With r2SCAN+rVV10, we obtain for monoclinic GaInZnBr4 in #11 an average volume of zinc atoms by Bader partitioning of 13.0 Å3, an average volume of indium atoms by Bader partitioning of 30.5 Å3, an average volume of gallium atoms by Bader partitioning of 24.6 Å3 and an average volume of bromine atoms by Bader partitioning of 36.3 Å3. With r2SCAN, we obtain for LaPd2Si3 in I4/mmm an average volume of lanthanum atoms by Bader partitioning of 20.5 Å3, an average volume of palladium atoms by Bader partitioning of 19.8 Å3 and an average volume of silicon atoms by Bader partitioning of 16.8 Å3. With r2SCAN+U, we obtain for triclinic CrPdF6 in #2 an average volume of palladium atoms by Bader partitioning of 12.2 Å3, an average volume of chromium atoms by Bader partitioning of 7.3 Å3 and an average volume of fluorine atoms by Bader partitioning of 12.7 Å3. Calculations on rhombohedral La3Ba5Se8 in #166 with r2SCAN+rVV10 yield an average volume of barium atoms by Bader partitioning of 28.1 Å3, an average volume of lanthanum atoms by Bader partitioning of 24.1 Å3 and an average volume of selenium atoms by Bader partitioning of 38.3 Å3.